[optB86b-vdW on r2SCAN geometries] ditantalum carbide (P-3m1, No. 164), vacancy-assisted Pt migration, on Ta's site, paired with a vacancy of Ta (remark: not checked against measurements; activation energies built on it missed their lab check): migration energy in the (001) plane = 2.85 eV, upper-bound activation energy for migration in three dimensions = 5.55 eV, highest saddle-point energy for solute jumps, relative to the most stable solute–vacancy pair = 1.90 eV
[optB86b-vdW on r2SCAN geometries] HfC (Fm-3m), Li migration by the vacancy mechanism, on Hf's site, paired with a vacancy of Hf (remark: not checked against measurements; activation energies built on it missed their lab check): activation energy for migration in three dimensions = 4.78 eV, highest saddle-point energy for solute jumps, relative to the most stable solute–vacancy pair = 1.96 eV
[r2SCAN] rhodium monosilicide (Pnma, No. 62), vacancy-assisted Ni migration, on Si's site, paired with a vacancy of Si, axes b < a < c (remark: not checked against measurements; activation energies built on it missed their lab check): activation energy for migration in the [010] direction = 0.56 eV, upper-bound activation energy for migration in three dimensions = 1.70 eV, highest saddle-point energy for solute jumps, relative to the most stable solute–vacancy pair = 0.36 eV
[r2SCAN] diffusion of the pair of substitutional Cu and a vacancy on Ti sites along the Σ5 (210)[001] symmetric tilt grain boundary in rock-salt TiN (remark: not checked against measurements): energy barrier to migration along [001] = 2.83 eV
[optB86b-vdW on r2SCAN geometries] divanadium nitride (P-31m, No. 162), vacancy-assisted Ta migration, on V's site, paired with a vacancy of V (remark: not checked against measurements; activation energies built on it missed their lab check): migration energy in the (001) plane = 2.76 eV, upper-bound activation energy for migration in three dimensions = 2.80 eV, highest saddle-point energy for solute jumps, relative to the most stable solute–vacancy pair = 2.48 eV
[r2SCAN] ruthenium monosilicide (Pm-3m, No. 221), Ta diffusing interstitially (remark: not checked against measurements; a lower path may be missing): activation energy for migration in three dimensions = 2.73 eV, formation energy of the highest transition state for Ta migration, referenced to bulk Ta = 9.77 eV, migration barrier for purely interstitial diffusion, without occupying a host lattice site = 1.25 eV
[RPBE] gold, C diffusing interstitially, path: the lowest for long-range travel: barrier height for migration = 0.52 eV
[HSE06] gallium mononitride, Mo diffusing interstitially, path: the lowest for long-range travel within one plane, charge +3 (remark: a change of spin could lower the barrier; a doubtful electronic state; not checked against measurements): barrier height for migration = 2.09 eV, ΔVm (> 0 if the migration barrier rises under compression) = 4.1 Å^3